DFT results

| Formula | Symmetry | Theory | Bulk modulus [GPa] |
|---|---|---|---|
| IrTe₈Ti₃ | R3̄m, #166 | r2SCAN+rVV10 | 30 |